Simulation summary

GGA-PBEsol run on Nb4 Si3 W1(101) slab (space group I4/mcm), slab thickness = 11.2 Å finished: electron work function = 4.1 eV
r²SCAN run on Mo7 W5 (space group P2/m), neutral interstitial carbon atom (C_i), 24-atom simulation cell, W-rich chemical potentials finished: formation enthalpy = 1.6 eV
HSE06+D3 run on I2 O1 Ta1 (space group C2/m), sheet, 2-layer finished: calculated smallest direct gap = 1.937 eV
HSEsol run on ScGeSe3 (space group Cmc21), sheet, 2 layers finished: mean density of states in a window of roughly ±0.2 eV centred on EF = 0.177 states/eV per atom
DFT-LDA run on Ga9 Sc2 Zr1 (space group P4/mmm), neutral interstitial oxygen atom (O_i), calculated in a cell of 24 atoms finished: mean density of states in a window of roughly ±0.4 eV centred on EF = 0.377 states/eV per atom
GGA-PBEsol run on LiO3 (space group Imm2), (010) surface, 9.9 Å film (remark: doubtful) finished: electron work function = 6.3 eV
GGA-PBEsol run on La2 Mn3 P4 Rh1 (space group P-4m2), neutral vacant phosphorus site (Va_P) (next to 4 Mn), calculated in a cell of 30 atoms (remark: doubtful) finished: mean density of states in a window of roughly ±0.4 eV centred on EF = 0.722 states/eV per atom, spin polarisation near the Fermi level = -6.35 %, total magnetization of the cell = 5.443 μ_B, largest single-site spin moment (m_max) = 1.762 μ_B
HSE run on Cd2 O1 Rb2 Se2 (space group C2/m) finished: calculated electronic band gap = 2.3 eV